BaMgF2 [No. 166]
functional: LDA
lowest q = 0 optical phonon frequency ν_opt (minus sign if imaginary): 78.34 cm-1

Au6Cu2Zn [No. 69]
functional: optB88-vdW
D(E) averaged from about 0.2 eV below to about 0.2 eV above EF: 0.310 states/eV per atom

LiN3 [R-3m], +3.38% shear strain between [0001] and [1-100]
functional: HSEsol
theoretical direct band gap: 5.322 eV

Se3S2 [No. 9]
functional: MS-PBEl
electron effective mass: 0.81 m0